{"compound": "ScN (110)", "space_group": "Fm-3m, no. 225", "system": "4.50 × 6.36 Å² cell, 15.9 Å slab cleaved along a stepped path", "method": "r2SCAN meta-GGA", "remark": "may be a surface state", "binding energy of the highest occupied state relative to the vacuum level [eV]": 3.76}
{"compound": "C", "space_group": "Fd-3m, no. 227", "system": "cleavage along a (111) plane decorated with H interstitials, 9.12 H atoms/nm² (1 per 2 primitive surface cells), charge-neutral supercell, cleaved between atomic layers 1.54 Å apart, H on the relaxed cleavage surface", "method": "r2SCAN meta-GGA", "remark": "may depend on the slab's thickness; may be a surface state", "ionization energy from the highest occupied level of the H-containing surface [eV]": 3.80}
{"compound": "SnO (001)", "space_group": "P4/nmm, no. 129", "system": "litharge structure, 19.1 Å slab, relaxed in the 1×1 cell, cut between atomic planes 2.48 Å apart, with Sn outermost on both sides", "method": "r²SCAN+rVV10", "remark": "may be a surface state", "binding energy of the highest occupied state relative to the vacuum level [eV]": 4.33}